Compound	Symmetry	Case	Method	Remark	Result
Zn5Cu4Ba2 (001)	C2/m	12.4 Å thin film	BLYP	doubtful: it includes the strain energy of another functional's geometry	surface energy σ 0.66 J m-2
PtCaAs (11-20)	P-6m2	8.4 Å thin film	DFT (LDA)	doubtful: it includes the strain energy of another functional's geometry	surface energy σ 1.17 J m-2
Fe2UCSi (100)	Cmcm	3.7 Å thin film	DFT (r2SCAN)	doubtful	density of states within about 0.2 eV of the Fermi energy 0.709 states/eV per atom; spin polarisation of the electronic states near the Fermi level 22.31 %; maximum site-projected spin moment 1.499 Bohr magnetons
HgCu2SiS2Se2 (110)	Fmm2	13.9 Å thin film	DFT (PBEsol)	-	surface energy σ 0.54 J m-2
Ti2TaC3 (11-20)	P-3m1	9.2 Å thin film	hybrid DFT (HSE06)	doubtful: it includes the strain energy of another functional's geometry	surface energy σ 4.01 J m-2
V2Nb2Zr3HfN8	P1	-	SOGGA	-	density of states within about 0.4 eV of the Fermi energy 0.328 states/eV per atom; formation energy referenced to the Cm phases of Hf2NbVN4 and Zr2NbVN4 1.241 meV/atom
CuPt4Ca2Ge3	P-4m2	neutral calcium-site vacancy, 30-atom supercell	hybrid DFT (HSE06)	-	density of states within about 0.4 eV of the Fermi energy 0.390 states/eV per atom
Mg2ZrFeRh4	P4/mmm	Li substituting for Mg (site 1 of 2), 1 in 8	DFT (PBEsol)	-	density of states within about 0.4 eV of the Fermi energy 0.427 states/eV per atom; spin polarisation of the electronic states near the Fermi level 6.97 %; total magnetic moment per cell 16.68 Bohr magnetons; maximum site-projected spin moment 3.215 Bohr magnetons
Mn2Ti3ZrSc2P4	Cm	-	DFT (r2SCAN)	doubtful	net magnetization 0.34 μB per atom
In7As3Sb4	R3m	-	r²SCAN0	-	calculated largest eigenvalue gap in the neighborhood of the Fermi level 0.710 eV; calculated E_LUMO − E_HOMO 0.710 eV
MgBa2As2 (100)	Cmc2_1	9.1 Å thin film	HSE12s	-	ionization energy 3.49 eV
PdPtZr6 (100)	I4/mmm	9.3 Å thin film	r²SCAN+D3(BJ)-ATM	-	work function φ 3.80 eV
BaSrGa4Te8	C222	-	DFT (PBEsol)	-	volume 32.9 Å³/atom
ZnAgPS4	I-4	germanium incorporated on the phosphorus sublattice, 1 of 5 replaced	SevenNet-l3i5 (machine-learned potential)	-	ΔE_sub 0.15 eV
Au4Tl2S3	Pmmn	neutral sulfur interstitial, 36-atom cell, μi = μi(pure element)	optB88-vdW	doubtful: it includes the strain energy of another functional's geometry	formation energy 0.57 eV
Bi2MnS4	I4_1/amd	silver incorporated on the manganese sublattice, 1 of 4 replaced	hybrid DFT (HSE06)	-	calculated largest eigenvalue gap in the neighborhood of the Fermi level 1.688 eV; calculated E_LUMO − E_HOMO 0.000 eV; total magnetic moment per cell 4 Bohr magnetons; maximum site-projected spin moment 4.394 Bohr magnetons